[r2SCAN] MnFe3PtNi3(110) slab [P4mm, tetragonal], 5.5 Å film: mean distance to the nearest neighbour = 2.458 Å, distance between the film's outermost nuclei = 4.173 Å, shortest distance between two atoms = 2.384 Å
[HSE06+D3] 4H-silver monoiodide, atomically thin sheet, 1 layer: mean distance to the nearest neighbour = 2.875 Å, height between the outermost atoms = 4.075 Å, lattice constant a = 4.547 Å
[r2SCAN] Ru4RhNi(11-20) slab [P3m1, trigonal], 6.7 Å film: mean distance to the nearest neighbour = 2.508 Å, distance between the film's outermost nuclei = 5.254 Å, shortest distance between two atoms = 2.356 Å
[r2SCAN+D3(BJ)] SbVS4 [C2/m], sheet, 1 layer: mean distance to the nearest neighbour = 2.451 Å, height between the outermost atoms = 2.890 Å, lattice constant a = 3.497 Å, lattice constant b = 6.231 Å
[HSE06] RbScO2(110) slab [I-42d, tetragonal], 8.4 Å film: mean distance to the nearest neighbour = 2.148 Å, distance between the film's outermost nuclei = 6.934 Å, shortest distance between two atoms = 1.832 Å
[HSE06] Mg2CdZnSe4(010) slab [Cm, monoclinic], 6.3 Å film: mean distance to the nearest neighbour = 2.489 Å, distance between the film's outermost nuclei = 4.667 Å, shortest distance between two atoms = 2.379 Å
[HSE06] Ag2SeO4 [Fddd], (001) surface, 12.5 Å film: mean distance to the nearest neighbour = 1.851 Å, distance between the film's outermost nuclei = 11.47 Å, shortest distance between two atoms = 1.644 Å
[r2SCAN] Rb2NaRuF6(110) slab [Fm-3m, cubic], 9.0 Å film: mean distance to the nearest neighbour = 2.186 Å, distance between the film's outermost nuclei = 8.571 Å, shortest distance between two atoms = 1.939 Å
[PBEsol] Hf3Zn2In, (101)-oriented film, about 12 Å thick ({301} on the underlying tetragonal axes), with Al for the outermost Zn: mean distance to the nearest neighbour = 2.835 Å, height between the outermost atoms = 10.53 Å, distance from a replaced site to the nearest atom of the rest of the film = 2.755 Å
[r2SCAN] Zr3CoAl3Sn2 [P-62m], (10-10) surface, 12.1 Å film: mean distance to the nearest neighbour = 2.607 Å, distance between the film's outermost nuclei = 10.46 Å, shortest distance between two atoms = 2.466 Å
[PBEsol] IrCo2Ag [R-3m], (11-20) surface, 5.3 Å film: mean distance to the nearest neighbour = 2.418 Å, distance between the film's outermost nuclei = 4.410 Å, shortest distance between two atoms = 2.283 Å
[r2SCAN] Ta6Zn7(10-11) slab [R-3m, rhombohedral], 12.8 Å film: mean distance to the nearest neighbour = 2.593 Å, distance between the film's outermost nuclei = 12.34 Å, shortest distance between two atoms = 2.448 Å